DFT results

Crystal  Space group  Functional  Bulk modulus K [GPa]
NaYS2  R-3m  PET-OMAD-S (machine-learned potential)  47